## tetragonal ThMn2CuGe (I4mm)
r2SCAN results
formation energy: -0.38 eV/atom

## monoclinic CrNiRh (P2_1/m)
r2SCAN results
formation energy: 0.02 eV/atom

## tetragonal BaTh2S4 (I-42d)
r2SCAN results
formation energy: -2.13 eV/atom

## LiLaSn (P63/mmc)
r2SCAN results
formation energy: -0.75 eV/atom

## orthorhombic BaPd4Ag (Cmmm)
r2SCAN results
formation energy: -0.37 eV/atom

## cubic Zr3Pt3As4 (I-43d)
r²SCAN+rVV10 results
formation energy: -1.00 eV/atom

## monoclinic calcium ferrite (Cc)
PBE results
formation energy: -1.82 eV/atom
experiment: CaFe2O4 (Pnma): formation enthalpy = -1479.5 kJ/mol (298 K)

## orthorhombic K4Ta6O17 (Amm2)
r2SCAN results
formation energy: -2.96 eV/atom

## Ta2NiB6 (P6mm)
r2SCAN results
formation energy: -0.44 eV/atom

## tetragonal Rb2Eu2OTe2 (I4/mmm)
HSE06 results
formation energy: -1.79 eV/atom

## tetragonal K3Mn2AuO4 (P4/mmm)
r2SCAN results
formation energy: -1.49 eV/atom

## orthorhombic Au2TlP2 (Cmcm)
r2SCAN results
formation energy: -0.20 eV/atom